DFT results

Task: estimate the MACE-MPA-0 (machine-learned potential) result for Au2AgSn in P-6m2.
Answer: lowest q = 0 optical phonon frequency ν_opt (minus sign if imaginary) 63.93 cm-1

Task: estimate the MACE-MPA-0 (machine-learned potential) result for Sc₂TiSiO₇ in Cm, #8.
Answer: lowest q = 0 optical phonon frequency ν_opt (minus sign if imaginary) 137.1 cm-1

Q: What does MACE-MPA-0 (machine-learned potential) give for Ti₂N₂O in Cmc2₁, #36?
A: The lowest q = 0 optical phonon frequency ν_opt (minus sign if imaginary) is 79.57 cm-1.

Task: estimate the PET-MAD-S 1.6 (machine-learned potential) result for Cr₂CO in P6̄m2, #187.
Answer: lowest q = 0 optical phonon frequency ν_opt (minus sign if imaginary) 213.3 cm-1

Task: estimate the SevenNet-0 (machine-learned potential) result for CoCu in P-6m2.
Answer: lowest q = 0 optical phonon frequency ν_opt (minus sign if imaginary) 105.9 cm-1

Q: What does DFT (PBEsol) give for PdNi₃ in Pmmm, #47?
A: The lowest q = 0 optical phonon frequency ν_opt (minus sign if imaginary) is 125.7 cm-1.

Q: What does PET-MAD-S 1.6+D3(BJ) (machine-learned potential) give for BiSbTe₃ in Cm, #8?
A: The lowest q = 0 optical phonon frequency ν_opt (minus sign if imaginary) is 36.09 cm-1.

Q: What does PET-OMat-S+D3(BJ) (machine-learned potential) give for Sb₄SeTe₅ in P2/m, #10?
A: The lowest q = 0 optical phonon frequency ν_opt (minus sign if imaginary) is 44.48 cm-1.

Q: What does PET-OMat-S (machine-learned potential) give for Si₃C₂Ge in C222₁, #20?
A: The lowest q = 0 optical phonon frequency ν_opt (minus sign if imaginary) is 147.9 cm-1.

Q: What does DFT (PBE) give for Ge₂BiSbTe₅ in Cm, #8?
A: The lowest q = 0 optical phonon frequency ν_opt (minus sign if imaginary) is -52.91 cm-1.

Task: estimate the PET-MAD-S 1.6 (machine-learned potential) result for VWMoSi₆ in Fmm2, #42.
Answer: lowest q = 0 optical phonon frequency ν_opt (minus sign if imaginary) 153.6 cm-1

Task: estimate the DFT (PBE) result for RhCuAl4 in I422.
Answer: lowest q = 0 optical phonon frequency ν_opt (minus sign if imaginary) 133.9 cm-1